chalcopyrite ZnGeP2 in I-42d / mBJ / electron band mass 0.40 m₀
HfSi2C3 in P63mc / DFT (LDA) / electron band mass 0.61 m₀
CaCl2-type CaBr2 in Pnnm / DFT (r2SCAN) / electron band mass 0.80 m₀
rhombohedral CdZnC$_{2}$O$_{6}$ in R$\bar{3}$, superlattice with a 1 + 1 repeat / DFT-PBEsol / electron band mass 0.72 m₀
orthorhombic AlInN$_{2}$ in Pmc2$_{1}$ / DFT-PBE / electron band mass 0.19 m₀
Al2AsP in P3m1, 1 + 1 superlattice / DFT-PBE (remark: doubtful) / electron band mass 0.33 m₀
Zn2SeTe in P3m1 / DFT-PBE / electron band mass 0.08 m₀
Zn4S2TeSe in I-42m / DFT-PBEsol / electron band mass 0.13 m₀
rhombohedral AlBiO$_{3}$ in R3m / DFT-PBEsol / electron band mass 0.30 m₀
trigonal ZnMgO$_{2}$ in P3m1, superlattice with a 4 + 4 repeat / DFT-PBE / electron band mass 0.29 m₀
Mo2W2S4Se3Te in Pm, 1 + 1 superlattice / DFT (LDA) (remark: doubtful) / electron band mass 0.69 m₀
monoclinic AlGaInAs$_{3}$ in Pm, superlattice with a 1 + 1 repeat / revPBE / electron band mass 0.04 m₀
monoclinic ZrBr$_{4}$ in P2/c / DFT (LDA) (remark: doubtful) / electron band mass 2.34 m₀
Zn6SSe5 in Cm / GLLB-SC / electron band mass 0.13 m₀
orthorhombic Cu$_{2}$RbCsS$_{4}$ in Amm2, superlattice with a 3 + 3 repeat / DFT (r2SCAN) / electron band mass 1.22 m₀
HfSiO4 in Cmmm / DFT (r2SCAN) / electron band mass 0.54 m₀
orthorhombic SrSeS in Cmme, superlattice with a 2 + 2 repeat / DFT (r2SCAN) / electron band mass 0.79 m₀
monoclinic Zn$_{4}$S$_{3}$Se in Cm / DFT-PBE / electron band mass 0.15 m₀
rhombohedral TaAgO$_{3}$ in R$\bar{3}$c / DFT-PBEsol / electron band mass 0.45 m₀
AlInGa2As4 in P-4m2, 1 + 1 superlattice / DFT-PBEsol / electron band mass 0.03 m₀
CuPt-ordered AlGaAs$_{2}$ in R3m / DFT-PBE / electron band mass 0.05 m₀
rhombohedral AlYO$_{3}$ in R$\bar{3}$c / DFT (r2SCAN) / electron band mass 1.06 m₀
SnCsBrCl$_{2}$ perovskite in P4/mmm / DFT-PBEsol (remark: doubtful: the gap is so narrow that the bands may be inverted) / electron band mass 0.06 m₀
rhombohedral AlLuYLaO$_{6}$ in R3, superlattice with a 1 + 1 repeat / DFT-PBEsol / electron band mass 0.54 m₀
hexagonal MoTeSe in P6$_{3}$mc / DFT (LDA) / electron band mass 0.48 m₀
monoclinic NaKH$_{2}$O$_{2}$ in Pm / DFT-PBEsol / electron band mass 0.48 m₀
monoclinic Hg$_{4}$CdMgSe$_{6}$ in C2, superlattice with a 1 + 1 repeat / DFT-PBEsol / electron band mass 0.56 m₀
monoclinic LiNaAs$_{2}$Se$_{4}$ in Cm, superlattice with a 2 + 2 repeat / DFT-PBEsol (remark: doubtful) / electron band mass 0.11 m₀
LiAgTa2O6 in R-3, 2 + 2 superlattice / DFT-PBE / electron band mass 0.56 m₀
HfZrSnSiO8 in Pmm2, 2 + 2 superlattice / DFT (r2SCAN) / electron band mass 0.66 m₀
trigonal InScN$_{2}$ in P3m1, superlattice with a 1 + 1 repeat / DFT-PBE / electron band mass 0.21 m₀
monoclinic AlIn$_{3}$As$_{2}$P$_{2}$ in Cm, superlattice with a 2 + 2 repeat / revPBE / electron band mass 0.04 m₀